Computed values

Compound  Space group  measured  Theory  Remark  Formation energy [eV per atom]
LaPd2GeSb  No. 129  -  r2SCAN+SOC  doubtful: it includes the strain energy of another functional's geometry  -0.96
Y3PtAu2In3  No. 189  -  vdW-DF3-opt1  doubtful: it includes the strain energy of another functional's geometry  -0.90
MgCd2Zn3S6  No. 157  -  AM05  doubtful: it includes the strain energy of another functional's geometry  -0.73
germanium dioxide  No. 33  GeO2 (phase not stated): formation enthalpy -580 kJ/mol (298 K)  r2SCAN+D3(BJ)  doubtful: it includes the strain energy of another functional's geometry  -1.78
MgPt2AlGa  No. 42  -  GGA-PBEsol  -  -0.76
β-rubidium silanide  -  -  LDA  doubtful: it includes the strain energy of another functional's geometry  -0.24
Mn2Fe5Co  P-6m2  -  MACE-MPA-0 (machine-learned potential)  -  0.06
RbYIn2I6  No. 146  -  r²SCAN  -  -1.34
Ba3SrCa4Sn4  Pm  -  GGA-PBEsol  -  -0.72
Ca8PdAu5Zn2  No. 42  -  MACE-MPA-0 (machine-learned potential)  -  -0.67
CsK3Hf4Te8  R3m  -  BEEF-vdW  -  -0.82
Ba2Bi  No. 139  -  GGA-PBEsol  -  -0.83
Nb5VW4  No. 123  -  HSE  doubtful: it includes the strain energy of another functional's geometry  -0.01
W2TiSiC4  P3m1  -  optPBE-vdW  doubtful: it includes the strain energy of another functional's geometry  0.14
FeCoNi3  No. 63  -  BEEF-vdW  doubtful: it includes the strain energy of another functional's geometry  -0.03
KInI3  No. 146  -  r2SCAN+D3(BJ)  -  -1.23
Zr2Pt2GaBi  I-42d  -  r²SCAN  -  -1.00
PtGaGe  No. 216  -  r²SCAN  -  -0.49
La4Ag3Au  Pm  -  r²SCAN  -  -0.44
Ru3Pt5Al8  Pm-3m  -  LAK  -  -0.97
La2WN4  Fddd  -  MACE-MPA-0+D3(BJ) (machine-learned potential)  -  -1.32
Cu5Sb  No. 12  -  SevenNet-0 (machine-learned potential)  -  0.05
PbMn2Br6  No. 12  -  LDA  -  -1.09
Ca3MgHg4As4  No. 1  -  HSE  -  -0.61